Calculated properties

## Gd3InO6 (R-3)
PBE+U results
magnetic moment: 0.00 μB/atom

## Mn6RuPtO2 (#123)
WC results
magnetic moment: 1.86 μB/atom